Simulation summary

We ran r2SCAN+rVV10 with HSE06 band edges on a Li atom occupying a Zn lattice site (Li_Zn) in Sr2ZnSbP (space group #11) (under the most favorable growth conditions for the defect) and found that its defect formation energy at the valence band maximum (q = 0) is 0.99 eV and its defect formation energy at the valence band maximum (q = -1) is 1.00 eV.
When F on S's site in Ag2InBS4 (space group I-4) (in the growth that favours it most) is calculated with r2SCAN with HSE06 band edges, the defect formation energy at the valence band maximum (q = +1) is 0.52 eV, the defect formation energy at the valence band maximum (q = 0) is 1.75 eV and the defect formation energy at the valence band maximum (q = -1) is 2.72 eV.
We ran r2SCAN with HSE06 band edges on a Ni atom occupying a Zn lattice site (Ni_Zn) in Zn3TeS2 (space group #9) (Wyckoff position 4a at (0.04, 0.4, 0.03), chemical potentials most favourable to the defect) and found that its defect formation energy at the valence band maximum (q = +2) is 0.69 eV, its defect formation energy at the valence band maximum (q = +1) is 0.32 eV, its defect formation energy at the valence band maximum (q = 0) is 0.47 eV, its defect formation energy at the valence band maximum (q = -1) is 2.17 eV and its defect formation energy at the valence band maximum (q = -2) is 5.06 eV.
When a La atom occupying a Hg lattice site (La_Hg) in Cu2HgO4 (space group #88) (assuming phase equilibrium with the bulk decomposition products) is calculated with r2SCAN with HSE06 band edges (remark: further charges may be stable), the defect formation energy at the valence band maximum (q = +1) is -1.54 eV.
When a H interstitial defect (H_i) in Sr3InRhO6 (space group #167) (under the most favorable growth conditions for the defect) is calculated with r2SCAN with HSE06 band edges, the defect formation energy at the valence band maximum (q = +1) is -0.19 eV, the defect formation energy at the valence band maximum (q = 0) is 2.28 eV and the defect formation energy at the valence band maximum (q = -1) is 4.32 eV.
When an Y-on-In antisite defect (Y_In) in Y3InO6 (space group #148) (Wyckoff site 3b, x = 0, y = 0, z = 0.5, growth conditions minimizing the defect formation energy) is calculated with r2SCAN with HSE06 band edges (remark: further charges may be stable; Its formation energy is below zero at every Fermi level, so either the crystal takes up this defect in bulk, or a competing phase that would limit it isn't listed), the defect formation energy at the valence band maximum (q = 0) is -0.12 eV.
We ran r2SCAN+rVV10 with HSE06 band edges on a F atom occupying a Se lattice site (F_Se) in PbSe2 (space group #205) (under the most favorable growth conditions for the defect) (remark: Its formation energy is below zero at every Fermi level, so either the crystal takes up this defect in bulk, or a competing phase that would limit it isn't listed) and found that its defect formation energy at the valence band maximum (q = -1) is -0.14 eV.
We ran r2SCAN with HSE06 band edges on a Cu vacancy (V_Cu) in Cu2CdGeSe2S2 (space group #5) (under the most favorable growth conditions for the defect) and found that its defect formation energy at the valence band maximum (q = 0) is 0.88 eV and its defect formation energy at the valence band maximum (q = -1) is 0.93 eV.
When an O vacancy (V_O) in Ba2Y2O5 (space group #12) (Wyckoff position 2a at (0, 0, 0), chemical potentials most favourable to the defect) is calculated with r2SCAN with HSE06 band edges (remark: further charges may be stable), the defect formation energy at the valence band maximum (q = +2) is -5.59 eV, the defect formation energy at the valence band maximum (q = +1) is -2.82 eV and the defect formation energy at the valence band maximum (q = 0) is 0.96 eV.
When a F atom occupying a S lattice site (F_S) in AsS (space group #60) (Wyckoff position 8d at (0.13, 0.12, 0.45), chemical potential limit that minimizes the defect formation energy) is calculated with r2SCAN+rVV10 with HSE06 band edges, the defect formation energy at the valence band maximum (q = +1) is 0.30 eV and the defect formation energy at the valence band maximum (q = -1) is 1.61 eV.
We ran r2SCAN with HSE06 band edges on a Cl atom occupying an O lattice site (Cl_O) in BaAl2(P2O7)2 (space group #2) (Wyckoff position 2i (0.07, 0.68, 0.26), at the chemical potential limit that most favours the defect) and found that its defect formation energy at the valence band maximum (q = +1) is -1.40 eV, its defect formation energy at the valence band maximum (q = 0) is 3.18 eV, its defect formation energy at the valence band maximum (q = -1) is 6.76 eV, its defect formation energy at the valence band maximum (q = -2) is 14.35 eV and its defect formation energy at the valence band maximum (q = -3) is 22.16 eV.
When a Co atom occupying a Si lattice site (Co_Si) in sinoite (Si2ON2) (under the most favorable growth conditions for the defect) is calculated with r2SCAN with HSE06 band edges, the defect formation energy at the valence band maximum (q = +2) is 4.84 eV, the defect formation energy at the valence band maximum (q = +1) is 3.97 eV, the defect formation energy at the valence band maximum (q = 0) is 4.68 eV, the defect formation energy at the valence band maximum (q = -1) is 6.64 eV, the defect formation energy at the valence band maximum (q = -2) is 10.54 eV and the defect formation energy at the valence band maximum (q = -3) is 17.46 eV.
We ran r2SCAN with HSE06 band edges on an O vacancy (V_O) in perovskite CaTiO3 (space group #62) (Wyckoff position 4c at (0.48, 0.25, 0.58), growth conditions giving the defect its lowest formation energy) (remark: further charges may be stable; By its imaginary polar vibration the perfect crystal would distort at 0 K, and these numbers are for the undistorted form) and found that its defect formation energy at the valence band maximum (q = +2) is -6.62 eV, its defect formation energy at the valence band maximum (q = +1) is -2.70 eV and its defect formation energy at the valence band maximum (q = 0) is 1.23 eV.
When a Zr atom occupying a Tb lattice site (Zr_Tb) in fergusonite TbTaO4 (under the most favorable growth conditions for the defect) is calculated with r2SCAN with HSE06 band edges, the defect formation energy at the valence band maximum (q = +1) is -3.83 eV and the defect formation energy at the valence band maximum (q = -1) is 6.36 eV.
When a Li atom occupying a Sr lattice site (Li_Sr) in α-SrCN2 (under the most favorable growth conditions for the defect) is calculated with r2SCAN with HSE06 band edges (remark: further charges may be stable), the defect formation energy at the valence band maximum (q = 0) is 2.95 eV and the defect formation energy at the valence band maximum (q = -1) is 4.31 eV.
When an O vacancy (V_O) in Sr4Hf3SnO12 (space group #2) (Wyckoff position 2i (0.43, 0.51, 0.75), at the chemical potential limit that most favours the defect) is calculated with r2SCAN with HSE06 band edges (remark: further charges may be stable), the defect formation energy at the valence band maximum (q = +2) is -4.03 eV, the defect formation energy at the valence band maximum (q = +1) is -1.11 eV and the defect formation energy at the valence band maximum (q = 0) is 1.87 eV.